{"formula": "Au₂In₃Sn", "sg": "R3m, rhombohedral", "xc": "DFT (PBEsol)", "lowest zone-centre optic mode frequency (negative when imaginary) [cm⁻¹]": 31.78, "basal-plane ρ_e-ph at 300 K [uOhm cm]": 11.12, "e-ph resistivity at 300 K (I ∥ c) [uOhm cm]": 10.98, "total EPC strength λ": 0.427, "electronic mean free path at T = 300 K [nm]": 11.85}
{"formula": "CaZnO₂", "sg": "Pnma, orthorhombic", "xc": "PET-OMAD-S (machine-learned potential)", "average κ_L at 300 K [W/mK]": 2.640, "orientation-averaged phonon thermal conductivity at 300 K for isotopically pure material [W/mK]": 2.663}
{"formula": "NbWSiC₃", "sg": "P3m1, trigonal", "case": "(101̄0) in-plane biaxial strain of -1.6%", "xc": "DFT (PBEsol)", "average volume per atom [Å³/atom]": 12}
{"formula": "Ta₂MoIr", "sg": "Fm3̄m, cubic", "xc": "DFT (r2SCAN)", "formation energy per atom [eV/atom]": -0.4}
{"formula": "MgPbSn₄Se₆", "sg": "P2/m, monoclinic", "case": "sheared by +2.4% between the [001] and [010] axes", "xc": "DFT (PBEsol)", "remark": "without LO-TO splitting", "highest optical phonon frequency at Γ [cm⁻¹]": 201}
{"formula": "In₂Al₅As₆P", "sg": "R3m, rhombohedral", "xc": "DFT (PBEsol)", "remark": "doubtful", "CBM effective mass [mₑ]": 0.08}
{"formula": "CaZr₂Ru₂", "sg": "I4/mmm, tetragonal", "xc": "hybrid DFT (HSE06)", "average volume per atom [Å³/atom]": 22}
{"formula": "Y₂PdAg", "sg": "P4/mmm, tetragonal", "xc": "revTPSS", "average volume per atom [Å³/atom]": 22}